DFT results

In3Al4N7 (Imm2), neutral Al interstitial, 28-atom cell by hybrid DFT (HSE06) → calculated width of the largest electronic gap close to EF 0.944 eV, calculated gap between the highest occupied and lowest unoccupied levels 0.000 eV
LaPdGeP (P4/nmm), (100) surface, 12.5 Å film by v2-sregTM → calculated band-gap energy 0.0 eV
AuV4AsN2 (P-6m2) by DFT-PBEsol → mean atomic volume 12 Å³/atom
YBiSb4O8BrCl (I4mm) by SG4 → polycrystalline shear wave velocity 2.572 km/s, θD from elastic constants 339.5 K